[DFT (PBE)] SnPb2Mg3Se6 in C2/m: mean distance from Pb to its 6 nearest neighbours = 3.078 Å, mean distance from Sn to its 6 nearest neighbours = 3.047 Å